Computed values

Compound; Space group; Theory; Curie–Weiss temperature [K]
titanium bismuth nitride Ti6Bi2N; P-3m1; r2SCAN meta-GGA; -4.5